{"compound": "monoclinic Sr2NdMn3O9", "space_group": "C2/c, #15", "method": "PBE+U", "lattice constant a [Å]": 9.587, "lattice constant b [Å]": 5.517, "lattice constant c [Å]": 13.31, "β of the conventional cell [°]": 90.20}